First-principles data

Task: estimate the r²SCAN+rVV10 result for Y$_3$AsTe$_3$ [#11].
Answer: total magnetic moment per atom 0.00 Bohr magnetons per atom

Q: What does hybrid DFT (HSE06) give for RbGeIO$_6$ [#149]?
A: The total magnetic moment per atom is 0.00 Bohr magnetons per atom.

Task: estimate the DFT (r2SCAN) result for Ti$_4$N [#65].
Answer: total magnetic moment per atom 0.00 Bohr magnetons per atom

Task: estimate the DFT (r2SCAN) result for Tl$_2$MgF$_4$ [#139].
Answer: total magnetic moment per atom 0.00 Bohr magnetons per atom